Simulation summary

1. L11 PtAg (R-3m, no. 166): DFT (r2SCAN) ε<sub>2</sub>^inter(3 eV) 11, ε<sub>2</sub>^inter(5 eV) 5.2
2. Ca<sub>2</sub>Pd<sub>6</sub>BiSb (C2/m, no. 12): DFT (r2SCAN) ε<sub>2</sub>^inter(0.5 eV) 39, ε<sub>2</sub>^inter(0.75 eV) 30, ε<sub>2</sub>^inter(1 eV) 32, ε<sub>2</sub>^inter(1.25 eV) 31, ε<sub>2</sub>^inter(1.5 eV) 29, ε<sub>2</sub>^inter(2 eV) 17
3. La3Rh4Al2 (C2/m): DFT (r2SCAN) ε<sub>2</sub>^inter(3 eV) 14, ε<sub>2</sub>^inter(5 eV) 6.2
4. Hf<sub>2</sub>RhGa<sub>3</sub> (Cm, no. 8): DFT (r2SCAN) ε<sub>2</sub>^inter(3 eV) 16, ε<sub>2</sub>^inter(5 eV) 12
5. Ca3CuAl3 (C2/m): DFT (r2SCAN) ε<sub>2</sub>^inter(0.5 eV) 55, ε<sub>2</sub>^inter(0.75 eV) 35, ε<sub>2</sub>^inter(1 eV) 25, ε<sub>2</sub>^inter(1.25 eV) 20, ε<sub>2</sub>^inter(1.5 eV) 21, ε<sub>2</sub>^inter(2 eV) 13
6. BaSrAu<sub>4</sub> (Immm, no. 71): DFT (r2SCAN) ε<sub>2</sub>^inter(0.5 eV) 37, ε<sub>2</sub>^inter(0.75 eV) 17, ε<sub>2</sub>^inter(1 eV) 8.7, ε<sub>2</sub>^inter(1.25 eV) 6.0, ε<sub>2</sub>^inter(1.5 eV) 8.5, ε<sub>2</sub>^inter(2 eV) 14
7. TiPt<sub>3</sub>Zn<sub>2</sub> (P-3m1, no. 164): DFT (r2SCAN) ε<sub>2</sub>^inter(0.5 eV) 101, ε<sub>2</sub>^inter(0.75 eV) 55, ε<sub>2</sub>^inter(1 eV) 33, ε<sub>2</sub>^inter(1.25 eV) 24, ε<sub>2</sub>^inter(1.5 eV) 20, ε<sub>2</sub>^inter(2 eV) 14
8. ScCoGe<sub>3</sub> (Cmmm, no. 65): DFT (r2SCAN) ε<sub>2</sub>^inter(0.5 eV) 43, ε<sub>2</sub>^inter(0.75 eV) 19, ε<sub>2</sub>^inter(1 eV) 14, ε<sub>2</sub>^inter(1.25 eV) 12, ε<sub>2</sub>^inter(1.5 eV) 13, ε<sub>2</sub>^inter(2 eV) 20
9. NpB12 (Fm-3m): DFT (r2SCAN) ε<sub>2</sub>^inter(3 eV) 17, ε<sub>2</sub>^inter(5 eV) 6.2
10. La<sub>3</sub>Ir<sub>2</sub>Cu<sub>2</sub>Si<sub>4</sub> (Immm, no. 71): DFT (r2SCAN) ε<sub>2</sub>^inter(3 eV) 11, ε<sub>2</sub>^inter(5 eV) 8.7
11. Hf<sub>3</sub>Ti<sub>4</sub>TaN<sub>8</sub> (R-3m, no. 166): DFT (r2SCAN) ε<sub>2</sub>^inter(0.5 eV) 66, ε<sub>2</sub>^inter(0.75 eV) 16, ε<sub>2</sub>^inter(1 eV) 7.1, ε<sub>2</sub>^inter(1.25 eV) 5.1, ε<sub>2</sub>^inter(1.5 eV) 4.3, ε<sub>2</sub>^inter(2 eV) 2.9
12. Y<sub>3</sub>Au<sub>7</sub>Ge<sub>4</sub> (C2/m, no. 12): DFT (r2SCAN) ε<sub>2</sub>^inter(3 eV) 15, ε<sub>2</sub>^inter(5 eV) 7.1
13. TiRhSn (P-62m): DFT (r2SCAN) ε<sub>2</sub>^inter(0.5 eV) 24, ε<sub>2</sub>^inter(0.75 eV) 31, ε<sub>2</sub>^inter(1 eV) 26, ε<sub>2</sub>^inter(1.25 eV) 25, ε<sub>2</sub>^inter(1.5 eV) 29, ε<sub>2</sub>^inter(2 eV) 29
14. Mg<sub>2</sub>Ag<sub>3</sub>Zn<sub>3</sub> (Pmmm, no. 47): DFT (r2SCAN) ε<sub>2</sub>^inter(0.5 eV) 54, ε<sub>2</sub>^inter(0.75 eV) 24, ε<sub>2</sub>^inter(1 eV) 20, ε<sub>2</sub>^inter(1.25 eV) 23, ε<sub>2</sub>^inter(1.5 eV) 23, ε<sub>2</sub>^inter(2 eV) 18
15. AuRhTe4 (P2/m): r²SCAN+rVV10 ε<sub>2</sub>^inter(0.5 eV) 8.8, ε<sub>2</sub>^inter(0.75 eV) 15, ε<sub>2</sub>^inter(1 eV) 29, ε<sub>2</sub>^inter(1.25 eV) 31, ε<sub>2</sub>^inter(1.5 eV) 26, ε<sub>2</sub>^inter(2 eV) 27
16. ScPd<sub>6</sub>Cu<sub>5</sub> (Cmmm, no. 65): DFT (r2SCAN) ε<sub>2</sub>^inter(3 eV) 13, ε<sub>2</sub>^inter(5 eV) 6.2
17. Y6MgAg5 (Immm): DFT (r2SCAN) ε<sub>2</sub>^inter(0.5 eV) 67, ε<sub>2</sub>^inter(0.75 eV) 52, ε<sub>2</sub>^inter(1 eV) 27, ε<sub>2</sub>^inter(1.25 eV) 13, ε<sub>2</sub>^inter(1.5 eV) 9.3, ε<sub>2</sub>^inter(2 eV) 9.1
18. YbGa<sub>2</sub>H<sub>2</sub> (P-3m1, no. 164): DFT (r2SCAN) ε<sub>2</sub>^inter(3 eV) 15, ε<sub>2</sub>^inter(5 eV) 9.2
19. Ti6FeRh (I4/mmm): DFT (r2SCAN) ε<sub>2</sub>^inter(0.5 eV) 67, ε<sub>2</sub>^inter(0.75 eV) 54, ε<sub>2</sub>^inter(1 eV) 34, ε<sub>2</sub>^inter(1.25 eV) 31, ε<sub>2</sub>^inter(1.5 eV) 28, ε<sub>2</sub>^inter(2 eV) 26
20. Sc<sub>6</sub>Sb<sub>3</sub>TeSe<sub>2</sub> (C2/m, no. 12): DFT (r2SCAN) ε<sub>2</sub>^inter(0.5 eV) 12, ε<sub>2</sub>^inter(0.75 eV) 5.1, ε<sub>2</sub>^inter(1 eV) 5.2, ε<sub>2</sub>^inter(1.25 eV) 6.8, ε<sub>2</sub>^inter(1.5 eV) 8.2, ε<sub>2</sub>^inter(2 eV) 8.8
21. NaCePdSe<sub>3</sub> (P2<sub>1</sub>/m, no. 11): r²SCAN+rVV10 ε<sub>2</sub>^inter(0.5 eV) 6.0, ε<sub>2</sub>^inter(0.75 eV) 5.6, ε<sub>2</sub>^inter(1 eV) 7.9, ε<sub>2</sub>^inter(1.25 eV) 7.2, ε<sub>2</sub>^inter(1.5 eV) 7.1, ε<sub>2</sub>^inter(2 eV) 6.5
22. Sc<sub>2</sub>RuZn (Fm-3m, no. 225): DFT (r2SCAN) ε<sub>2</sub>^inter(3 eV) 11, ε<sub>2</sub>^inter(5 eV) 7.6
23. YbGa<sub>2</sub>Ge<sub>3</sub> (Cmc2<sub>1</sub>, no. 36): DFT (r2SCAN) ε<sub>2</sub>^inter(0.5 eV) 14, ε<sub>2</sub>^inter(0.75 eV) 11, ε<sub>2</sub>^inter(1 eV) 14, ε<sub>2</sub>^inter(1.25 eV) 12, ε<sub>2</sub>^inter(1.5 eV) 11, ε<sub>2</sub>^inter(2 eV) 15
24. TaIrAl<sub>2</sub> (P4/mmm, no. 123): DFT (r2SCAN) ε<sub>2</sub>^inter(3 eV) 14, ε<sub>2</sub>^inter(5 eV) 9.1